First-principles data

GdCoAl4 [Cmcm] by PET-OMat-S (machine-learned potential) (remark: without LO-TO splitting) -> maximum zone-center phonon frequency (no LO-TO splitting) 404 cm-1
Pb2Cd3SeTe4 [Cm] by PET-MAD-S 1.6 (machine-learned potential) (remark: without LO-TO splitting) -> maximum zone-center phonon frequency (no LO-TO splitting) 185 cm-1
hexagonal Mn₄AgC₂As [P6̄m2] by HSE06 hybrid DFT (remark: doubtful; without LO-TO splitting) -> maximum zone-center phonon frequency (no LO-TO splitting) 473 cm-1
tetragonal lithium gold aluminum selenide LiAuAl₂Se₄ [I4̄2m] by r2SCAN meta-GGA (remark: without LO-TO splitting) -> maximum zone-center phonon frequency (no LO-TO splitting) 406 cm-1
monoclinic Y₄Pt₄Ga intermetallic [C2/m] by DFT (PBEsol) (remark: without LO-TO splitting) -> maximum zone-center phonon frequency (no LO-TO splitting) 235 cm-1
orthorhombic WZnAl₂ intermetallic [Pmm2] by PET-OMAD-S (machine-learned potential) (remark: without LO-TO splitting) -> maximum zone-center phonon frequency (no LO-TO splitting) 333 cm-1
Ni2PdCuIn2 [P-6m2] by HSE06 hybrid DFT (remark: without LO-TO splitting) -> maximum zone-center phonon frequency (no LO-TO splitting) 236 cm-1
Hf2CTe [P63/mmc] by PET-MAD-S 1.6 (machine-learned potential) (remark: without LO-TO splitting) -> maximum zone-center phonon frequency (no LO-TO splitting) 545 cm-1
tetragonal Rb₂SnH₅F [I4mm] by DFT (PBEsol) (remark: without LO-TO splitting) -> maximum zone-center phonon frequency (no LO-TO splitting) 1566 cm-1
rhombohedral palladium selenide Pd₃Se₂ [R32] by SevenNet-l3i5 (machine-learned potential) (remark: without LO-TO splitting) -> maximum zone-center phonon frequency (no LO-TO splitting) 153 cm-1
monoclinic YCoIn intermetallic [C2/m] by DFT (PBEsol) (remark: without LO-TO splitting) -> maximum zone-center phonon frequency (no LO-TO splitting) 235 cm-1
CuSnCl3 [Pm] by MACE-MPA-0 (machine-learned potential) (remark: without LO-TO splitting) -> maximum zone-center phonon frequency (no LO-TO splitting) 249 cm-1
cubic cobalt(III) oxide [Ia3̄], at the lattice parameters of Mn₂O₃ by r2SCAN meta-GGA (remark: without LO-TO splitting) -> maximum zone-center phonon frequency (no LO-TO splitting) 553 cm-1
rhombohedral calcium indium bromide CaInBr₃ [R3m] by PET-OMAD-S (machine-learned potential) (remark: without LO-TO splitting) -> maximum zone-center phonon frequency (no LO-TO splitting) 204 cm-1
rhombohedral Zr₃TaC₂N₂ [R3̄m] by PET-OMat-S (machine-learned potential) (remark: without LO-TO splitting) -> maximum zone-center phonon frequency (no LO-TO splitting) 640 cm-1
cubic RuCuZn₂ intermetallic [Fm3̄m] by PET-OMAD-S (machine-learned potential) (remark: without LO-TO splitting) -> maximum zone-center phonon frequency (no LO-TO splitting) 230 cm-1
tetragonal Ti₄N₂O₅ [I4cm], at the lattice parameters of Zr₄N₂O₅ by r2SCAN meta-GGA (remark: without LO-TO splitting) -> maximum zone-center phonon frequency (no LO-TO splitting) 757 cm-1
C20H20AsF6O4S12 [P-1], at 3 GPa by rVV10 (remark: without LO-TO splitting) -> maximum zone-center phonon frequency (no LO-TO splitting) 3117 cm-1
Cs2AuAs [Cmcm] by PET-OMat-S (machine-learned potential) (remark: without LO-TO splitting) -> maximum zone-center phonon frequency (no LO-TO splitting) 189 cm-1
tetragonal Pd₂CuGa intermetallic [P4/mmm] by DFT (PBEsol) (remark: without LO-TO splitting) -> maximum zone-center phonon frequency (no LO-TO splitting) 232 cm-1
hexagonal triuranium octoxide by DFT (PBEsol) (remark: without LO-TO splitting) -> maximum zone-center phonon frequency (no LO-TO splitting) 573 cm-1
tetragonal barium calcium palladium silicide BaCaPd₂Si₂ [P4mm] by MACE-MPA-0 (machine-learned potential) (remark: without LO-TO splitting) -> maximum zone-center phonon frequency (no LO-TO splitting) 248 cm-1
orthorhombic titanium tantalum carbide Ti₃TaC₃ [Cmcm] by MACE-MPA-0 (machine-learned potential) (remark: without LO-TO splitting) -> maximum zone-center phonon frequency (no LO-TO splitting) 661 cm-1
tetragonal barium copper sulfide BaCu₂S₂ [I4/mmm], +1.8% [001]/[100] shear strain by DFT (PBEsol) (remark: without LO-TO splitting) -> maximum zone-center phonon frequency (no LO-TO splitting) 301 cm-1